* tetragonal GeO₂, Cu replacing Ge (Cu_Ge), charge -2, spin 1/2, about C2h symmetry, nucleus: Ge with 6 O at 1.79 to 1.93 Å, 3.44 Å from the atom with the most spin, mean of 4 alike: DD-PBE0 on HSE06 geometries ⁷³Ge quadrupolar coupling constant 39.8 MHz, atomic spin population (Voronoi partitioning) 0.000 electrons